Crystal	Symmetry	Case	Method	Remark	Result
Cs6AlSb3 (010)	No. 11	film thickness 12.9 Å	r2SCAN	-	average distance from each atom to its closest neighbor 3.303 Å; height difference between the highest and lowest nuclei in the film 11.45 Å; shortest nearest-neighbor distance 2.630 Å
Zr3Ti3GaSb2	No. 189	Hf_Ti, 16.7% Hf-doped	LDA	-	DOS within ~0.4 eV of EF 0.624 states/eV per atom
ScO	R-3m	(11-20) surface, 4.9 Å film	r2SCAN+D3(BJ)-ATM	-	specific surface energy 1.47 J/m²
LiInSi2O6	C2/c	Sn substituting for In, 1 in 4	HSE06	doubtful: it includes the strain energy of another functional's geometry	substitution energy 2.04 eV
CaLa2Pd	-	(100)-oriented slab, with a thickness of about 11 Å, orientation given in the ordered crystal's own axes	HSE06	-	theoretical band gap Eg 0.00 eV
ordered Ge1.75Si0.25C	No. 156	neutral V_Ge (site 2 of 7), pure-element reservoirs, 36-atom supercell	r2SCAN+SOC	doubtful: it includes the strain energy of another functional's geometry	energy of formation -1.67 eV
NaCd4P3 (11-20)	No. 166	film thickness 6.5 Å	r2SCAN	-	CBM depth below vacuum 4.52 eV
Ni3AuSn2Sb	No. 1	-	r2SCAN	-	cell volume per atom 17.3 Å3/atom
AgPbSeF (100)	No. 129	film thickness 8.2 Å	r2SCAN	-	CBM depth below vacuum 3.29 eV
Ta3Cu2	No. 139	neutral V_Ta (9-fold site), 25-atom host supercell	r2SCAN	-	largest displacement of a host atom 0.216 Å
MoN	No. 194	Pt_Mo (site 2 of 2), site fraction 1/16	r2SCAN+SOC	-	DOS within ~0.4 eV of EF 0.400 states/eV per atom
Nb4VGa3 (100)	No. 140	film thickness 10.1 Å	HSE06	doubtful: it includes the strain energy of another functional's geometry	specific surface energy 2.78 J/m²
anti-ThCr2Si2-type La2BiO2	-	Ce_La, 25% Ce-doped	LDA	doubtful: the average over energy may be far from the value at the Fermi level itself, and can even change the other way	DOS within ~0.4 eV of EF 1.430 states/eV per atom
Sn3Ge2Si7	No. 156	Al_Si (site 7 of 7), site fraction 1/21	SevenNet-0 (machine-learned potential)	-	substitution energy 0.01 eV
Mn3Si4	I4/mmm	(101) surface, 8.5 Å film	r2SCAN+rVV10	-	E_vac − EF 4.75 eV
VPt2S3Se3	No. 8	two-dimensional crystal, N = 2 layers	r2SCAN+D3(BJ)	-	average distance from each atom to its closest neighbor 2.388 Å; thickness d from the bottommost to the topmost atom 8.781 Å; mean interlayer d-spacing 5.659 Å